At the SevenNet-0 (machine-learned potential) level, Cs<sub>4</sub>H<sub>4</sub>O<sub>16</sub>S<sub>3</sub>Se [P1] shows an energy of mixing from CsHSO4 and CsHSeO4 in the P21/c structure of 1.487 meV/atom.